compound, case, functional, length of the first reactant's scandium–carbon bond undergoing reaction [Å], BO_Mayer(Sc–C) of the reacting bond in reactant 1, Hirshfeld charge q_Sc in reactant 1 [e], length of the reacting H–O bond in the second reactant [Å], Mayer bond order of the reacting H-O bond in the second reactant
gas-phase protolysis Sc(MeCp)3 + CH3OH → Sc(CH3O)(MeCp)2 + MeCpH, MeCpH: 1-methylcyclopentadiene, ωB97X-D3(BJ), 2.50, 1.63, 0.42, 0.96, 0.98